DFT results

r2SCAN run on InN (P63mc) with Si on 1.39% of the In sites (4.5×10²⁰ cm⁻³), periodic array of neutral dopants, at the undoped r2SCAN lattice, no spin-orbit coupling (remark: not checked against measurements) finished: number of conduction electrons per impurity atom = 1
r2SCAN run on BP (F-43m) with Te on 6.25% of the P sites (2.7×10²¹ cm⁻³), periodic array of neutral dopants, at the undoped r2SCAN lattice, no spin-orbit coupling (remark: not checked against measurements) finished: number of conduction electrons per impurity atom = 1
HSE06 on r2SCAN geometries run on In-substituted 3C-SiC (F-43m) at a doping level of 1.8×10²¹ atoms/cm³ (3.7% of C lattice positions), periodic neutral impurities, r2SCAN lattice of the undoped host, spin-orbit coupling neglected (remark: not checked against measurements; one dopant per cell can't show mixed charge states; dopant states pin the Fermi level, so the carrier count is an estimate) finished: number of conduction electrons per impurity atom = 0.05
HSE06 on r2SCAN geometries run on cubic BN (F-43m) with S on 6.25% of the N sites (5.3×10²¹ cm⁻³), periodic array of neutral dopants, at the undoped r2SCAN lattice, no spin-orbit coupling (remark: not checked against measurements) finished: number of conduction electrons per impurity atom = 1, calculated band gap E_g of the undoped host = 5.787 eV
TASK on r2SCAN geometries run on ZnSe (F-43m) with Al on 1.56% of the Zn sites (3.4×10²⁰ cm⁻³), periodic array of neutral dopants, at the undoped r2SCAN lattice, no spin-orbit coupling (remark: not checked against measurements) finished: number of conduction electrons per impurity atom = 1
r2SCAN run on Al-doped MgZnO2 (Pmc2₁), 6.25% Al_Mg, 1.3×10²¹ cm⁻³, ordered alloy, neutral dopants in a periodic supercell, undoped r2SCAN lattice parameters, without SOC (remark: not checked against measurements) finished: number of conduction electrons per impurity atom = 1
LAK on r2SCAN geometries run on Y-doped cubic SrTiO3 (Pm-3m) with 3.7% of the Sr sites substituted (6.2×10²⁰ cm⁻³), periodic neutral impurities, r2SCAN lattice of the undoped host, spin-orbit coupling neglected (remark: not checked against measurements; forms that distort the whole host were lower) finished: number of conduction electrons per impurity atom = 1
TASK on r2SCAN geometries run on AlAs (F-43m) with Te on 3.12% of the As sites (6.8×10²⁰ cm⁻³), periodic array of neutral dopants, at the undoped r2SCAN lattice, no spin-orbit coupling (remark: not checked against measurements) finished: number of conduction electrons per impurity atom = 1
HSE06 on r2SCAN geometries run on S-doped GaAlAs2 (P-4m2, 3.12% of As sites substituted, 6.8×10²⁰ cm⁻³), ordered alloy, neutral dopants in a periodic supercell, undoped r2SCAN lattice parameters, without SOC (remark: not checked against measurements) finished: number of conduction electrons per impurity atom = 1, calculated band gap E_g of the undoped host = 1.825 eV
HSE06 on r2SCAN geometries run on anatase TiO2 (I41/amd) doped with Sb on 6.25% of the Ti sites (1.8×10²¹ cm⁻³), periodic neutral impurities, r2SCAN lattice of the undoped host, spin-orbit coupling neglected (remark: not checked against measurements) finished: number of conduction electrons per impurity atom = 1, calculated band gap E_g of the undoped host = 3.605 eV
r2SCAN run on In-doped MgZnO2 (Pmc2₁), 6.25% In_Zn, 1.3×10²¹ cm⁻³, ordered alloy, neutral dopants in a periodic supercell, undoped r2SCAN lattice parameters, without SOC (remark: not checked against measurements) finished: number of conduction electrons per impurity atom = 1
r2SCAN run on Al-doped MgZnO2 (Pmc2₁), 6.25% Al_Zn, 1.3×10²¹ cm⁻³, ordered alloy, neutral dopants in a periodic supercell, undoped r2SCAN lattice parameters, without SOC (remark: not checked against measurements) finished: number of conduction electrons per impurity atom = 1
r2SCAN run on ZnO (P63mc) with B on 1.39% of the Zn sites (5.9×10²⁰ cm⁻³), periodic array of neutral dopants, at the undoped r2SCAN lattice, no spin-orbit coupling (remark: not checked against measurements) finished: number of conduction electrons per impurity atom = 1
r2SCAN run on Hf-doped InAs (F-43m, 5.6×10²⁰ cm⁻³, 3.12% of In sites substituted), periodically repeated neutral impurity, at the pure host's r2SCAN+rVV10 lattice constants, SOC not included (remark: not checked against measurements; one dopant per cell can't show mixed charge states; dopant states pin the Fermi level, so the carrier count is an estimate) finished: number of conduction electrons per impurity atom = 0.61
LAK on r2SCAN geometries run on InGaZnO4:Zr (R3m) at a doping concentration of 4.9×10²⁰ cm⁻³ (4% of Zn replaced), periodically doped crystal, Ga and Zn segregated by layer, neutral dopants, cell held at the pristine r2SCAN size and shape, no spin-orbit interaction (remark: not checked against measurements) finished: number of conduction electrons per impurity atom = 2
r2SCAN run on I_S-doped wurtzite CdS (P63mc, 2.78% of S sites, 5.5×10²⁰ cm⁻³), periodically repeated neutral impurity, at the pure host's r2SCAN+rVV10 lattice constants, SOC not included (remark: not checked against measurements) finished: number of conduction electrons per impurity atom = 1
r2SCAN run on F-43m BP with [Se_P] = 1.3×10²¹ cm⁻³ (3.12% of P sites), periodic neutral impurities, r2SCAN lattice of the undoped host, spin-orbit coupling neglected (remark: not checked against measurements) finished: number of conduction electrons per impurity atom = 1
r2SCAN run on F-43m ZnTe with [Cl_Te] = 1.1×10²¹ cm⁻³ (6.25% of Te sites), periodically repeated neutral impurity, at the pure host's r2SCAN+rVV10 lattice constants, SOC not included (remark: not checked against measurements) finished: number of conduction electrons per impurity atom = 1